Computed values

* Pt3RuNi4 in Pmm2: HSE06 magnetization M 0.6 Bohr magnetons per atom
* full-Heusler ZrCo2Ga in Fm-3m, -2% biaxial strain in the (001) plane: LDA magnetization M 0.0 Bohr magnetons per atom
* NbCo₂ in P6₃/mmc, (0001) biaxial strain, ε = +1.6%: PBEsol+SOC magnetization M 0.3 Bohr magnetons per atom
* Sn₂MnTe₄ in C2/m, spiral magnetic structure, 120° turn angle: HSE06 magnetization M 0.0 Bohr magnetons per atom